Calculated properties

Q: What does r2SCAN ΔSCF on r2SCAN+rVV10 geometries give for a surface Co atom (bonded to 9 Co, and to Mo of the adsorbate; 0.2 Å below the adsorbate-free surface's top heavy atom) beside reacted MoCl5 (split into Cl4Mo (on Co) and Cl (on Co)) on bare Co(0001) surface (coverage 1.19 × 10¹⁴ cm⁻²) (remark: its lab check passed, but had no case like this; its calibration, in a metal, may not carry over; other products may be lower; about the mean of a spin-split line)?
A: The Co 2p3/2 binding energy (referenced to the Fermi level, calibrated to one measured line) is 778.58 eV.